{"formula": "CdInGaSe4", "sg": "P222", "xc": "PBEsol", "remark": "doubtful", "average high-frequency dielectric constant": 8.033, "long-wavelength refractive index n_∞ averaged over polarisation directions": 2.834}
{"formula": "Hf2ZrTiO8", "sg": "P-42m", "xc": "PBEsol", "average high-frequency dielectric constant": 5.649, "long-wavelength refractive index n_∞ averaged over polarisation directions": 2.377, "birefringence Δn (n_e − n_o)": 0.000}